First-principles data

Q: What does r2SCAN meta-GGA give for hexagonal Sn2Hf6P (#189)?
A: The V/N is 21 Å^3/atom.

Q: What does r2SCAN+rVV10 give for triclinic BiNaH2F8 (#2)?
A: The V/N is 13 Å^3/atom.